{"formula": "the gas-phase dissociative electron attachment e⁻ + IrCp(CO)2 → Ir(CO)2 + Cp⁻", "xc": "PBE0-D3(BJ)//ωB97X-D3(BJ)", "remark": "not checked against measurements", "thermochemical reaction threshold ΔE(0 K) [eV]": 2.40}